- reaction 5 Mo((CH3)3CN)2(N(CH3)2)2(g) + 3 SiH3CH3(g) → Mo5Si3(s) + 10 CH3C(CH2)CH3(g) + 3 CH3NCH2(g) + 17 HCN(g) + 28 H2(g): rev-vdW-DF2 (remark: this method missed its lab check, putting depositions too far uphill) reaction energy without zero-point or thermal corrections 39.85 eV, ΔG_rxn (200 °C, each gas at 1 bar) -0.79 eV, ΔG_rxn (300 °C, each gas at 1 bar) -7.78 eV, ΔG_rxn (400 °C, each gas at 1 bar) -14.83 eV